Computed values

SevenNet-0+D3(BJ) (machine-learned potential) gives AgAlSiO$_4$ (space group No. 82) an elastic constant C44 of 31.47 GPa, a Poisson's ratio (Hill average) of 0.337, a longitudinal speed of sound in a polycrystal of 5.403 km/s, a transverse speed of sound in a polycrystal of 2.679 km/s and an elastic Debye temperature of 374.6 K. EAM (force field) gives Pd$_7$Al (space group No. 139) an elastic constant C44 of 63.71 GPa and a Poisson's ratio (Hill average) of 0.378.